Task: estimate the SOGGA result for the Pb_Ga defect (5-fold site) in Al4Ba2CuGa3 (#21) (1 in 9) (remark: doubtful: it includes the strain energy of another functional's geometry).
Answer: substitution energy E_sub 0.61 eV

Q: What does PBEsol give for AgScSe2 (#164)?
A: The volume per atom is 20.8 Å³ per atom.

Q: What does r2SCAN give for the As_P^{0} defect in AsHf4PSb2 (#164) (32-atom cell)?
A: The mean radial displacement of the defect's first coordination shell (positive outward) is 0.079 Å and the maximum displacement of a host atom from its unrelaxed position is 0.080 Å.

Q: What does r2SCAN+SOC give for B4MoTa3W4 (#38)?
A: The density of electronic states g(E) within roughly 0.4 eV on either side of the Fermi level is 0.360 states/eV per atom.

Task: estimate the HSE06 result for the Br_O defect (site 1 of 3) in O3Sr2Zn (#62) (1 in 24) (remark: doubtful: it includes the strain energy of another functional's geometry).
Answer: substitution energy E_sub 4.52 eV

Task: estimate the r2SCAN+rVV10 result for a (0 0 1)-oriented surface of Cl6Pb2Pd (#14) (12.1 Å film).
Answer: E_vac − E_CBM 4.81 eV

Task: estimate the HISS+SOC result for the (101) surface of Zr4NiCu (P4/mcc) (4.0 Å film).
Answer: density of electronic states g(E) within roughly 0.2 eV on either side of the Fermi level 0.817 states/eV per atom

Q: What does r2SCAN+rVV10 give for CoI3 (#12)?
A: The lattice constant a is 6.643 Å, the lattice constant b is 11.51 Å, the unit cell dimension c is 6.792 Å, the calculated density is 5.900 g/cm^3, the ⟨dNN⟩ is 2.590 Å and the β (conventional cell) is 107.6 degrees.

Q: What does HSE06 give for AlCa3Mg2 (#10)?
A: The density of electronic states g(E) within roughly 0.4 eV on either side of the Fermi level is 0.570 states/eV per atom.

Q: What does r2SCAN give for the (100) surface of MoIr4Cu3Al4 (C2) (8.1 Å film)?
A: The density of electronic states g(E) within roughly 0.2 eV on either side of the Fermi level is 0.525 states/eV per atom.

Task: estimate the LDA result for a (1 1 0)-oriented surface of Cd2SeTe (#26) (11.5 Å film).
Answer: valence band maximum below the vacuum level 5.65 eV

Task: estimate the LDA result for a (0001)-oriented slab of Ti2W3 (about 9 Å thick ({111} on the underlying cubic axes), with Al for the outermost Ti).
Answer: computed bandgap 0.00 eV

Q: What does PBEsol+D3 give for a (0 0 1)-oriented surface of Al5Se8 (#216) (10.4 Å film)?
A: The density of electronic states g(E) within roughly 0.2 eV on either side of the Fermi level is 0.290 states/eV per atom.

Q: What does vdW-DF-cx give for the H_O defect (next to 1 V) in cubic O7V2Zr (#205) (1 in 28) (remark: doubtful: it includes the strain energy of another functional's geometry)?
A: The substitution energy E_sub is 4.32 eV.

Task: estimate the optPBE-vdW result for a neutral Se vacancy (site 4 of 5) in PtSeTe (P3m1) (45-atom cell).
Answer: density of electronic states g(E) within roughly 0.4 eV on either side of the Fermi level 0.379 states/eV per atom

Q: What does MACE-MPA-0 (machine-learned potential) give for a neutral Au vacancy (site 2 of 4) in Au7In6Sb2 (P-3m1) (45-atom cell, from the pure elements)?
A: The formation energy is 0.30 eV.